| Crystal | Symmetry | Theory | Calculated VBM–CBM gap [eV] |
|---|---|---|---|
| SrAuBi | P63mc | hybrid DFT (HSE06) | 0.0 |